DFT results

Q: What does PBE+D3(BJ) give for a freestanding sheet of manganese bismuth indium telluride MnBiInTe4 in R3m, no. 160 (layer count 1) (remark: doubtful)?
A: The work function is 4.91 eV.

Task: estimate the PBE result for the (110) surface of ZrTaC2 in P4/mmm (9.2 Å film).
Answer: work function 3.44 eV

Q: What does LDA give for a (10-11)-oriented silver surface in R-3m, no. 166 (t_film = 4.9 Å)?
A: The work function is 5.04 eV.
As measured, Ag (Fm-3m) has a work function of 4.6 eV (approximate).

Task: estimate the r2SCAN result for a (110)-oriented intermetallic RuFe2Ni surface in P4/mmm, no. 123 (t_film = 6.3 Å).
Answer: work function 4.81 eV

Task: estimate the PBE+D3(BJ) result for a freestanding sheet of NbSSe in P63mc, no. 186 (layer count 2) (remark: doubtful).
Answer: work function 5.86 eV

Q: What does BLYP give for the (111) surface of L12 ZrIr3 in Pm-3m (9.2 Å film)?
A: The work function is 4.07 eV.

Q: What does PBE give for a (11-20)-oriented Y2CH2 surface in P-3m1, no. 164 (t_film = 5.4 Å) (remark: doubtful)?
A: The work function is 2.63 eV.

Q: What does PBE give for the (110) surface of SrMg in Pm-3m (11.8 Å film)?
A: The work function is 2.78 eV.

Q: What does PBEsol give for a (010)-oriented Sn2GeSi surface in Cm, no. 8 (t_film = 5.5 Å)?
A: The work function is 4.24 eV.

Task: estimate the LDA result for the (100) surface plane of tantalum manganese germanide TaMnGe4 in C2/m, no. 12 (t_film = 16.3 Å).
Answer: work function 4.89 eV

Task: estimate the PBEsol result for a film with its surfaces parallel to the (001) planes of intermetallic VNi2 (approximately 8 Å thick, with Pt on the outermost Ni sites).
Answer: work function 5.24 eV

Q: What does PBEsol give for a (110)-oriented NaCl-type tin selenide surface (t_film = 19.2 Å)?
A: The work function is 4.20 eV.
In experiments on SnSe (Pnma), the work function is 3.9 eV.

Task: estimate the PBEsol result for the (11-20) surface plane of tantalum niobium nitride TaNbN2 in P-6m2, no. 187 (t_film = 7.4 Å).
Answer: work function 4.11 eV

Task: estimate the PBEsol result for the (110) surface of TiRhCoAl in P4mm (8.5 Å film).
Answer: work function 4.57 eV

Q: What does PBEsol give for a (0001) film of TaSi2 (about 9 Å thick)?
A: The work function is 4.25 eV.

Q: What does PW91 give for a (10-10)-oriented MgZn2-type Au2K surface (t_film = 10.0 Å) (remark: doubtful)?
A: The work function is 2.63 eV.

Q: What does PBEsol give for a film with its surfaces parallel to the (100) planes of indium bismuthide (~10 Å thick)?
A: The work function is 4.05 eV.

Task: estimate the PBEsol result for the (10-10) surface plane of tantalum niobium nitride Ta2NbN3 in P-62m, no. 189 (t_film = 13.5 Å).
Answer: work function 4.68 eV

Task: estimate the PBE result for an I_Te center in a sheet of Al2TeSe (on 1 of 9 sublattice sites) (remark: doubtful).
Answer: work function 3.67 eV

Task: estimate the PBE+D4 result for a (001)-oriented TeSe surface in P4/mmm, no. 123 (t_film = 9.4 Å).
Answer: work function 4.06 eV

Q: What does PBE give for the (100) surface plane of yttrium palladium antimonide YPd2Sb2 in P4/nmm, no. 129 (t_film = 4.5 Å)?
A: The work function is 3.98 eV.

Task: estimate the PW91 result for a (10-10)-oriented germanium telluride surface in P63/mmc, no. 194 (t_film = 11.0 Å).
Answer: work function 4.45 eV
Measurements on GeTe (R3m) find a work function of 4.8 eV (2e+20 carriers per cm³, p-type, from Al-Al2O3-GeTe junction, tunnelling).

Task: estimate the PW91 result for the (100) surface plane of manganese nickel silicide Mn2NiSi in I-4m2, no. 119 (t_film = 5.4 Å).
Answer: work function 4.51 eV

Q: What does PBE give for a film with its surfaces parallel to the (110) planes of WGeSi (approximately 9 Å thick, with C on the outermost Ge sites)?
A: The work function is 4.35 eV.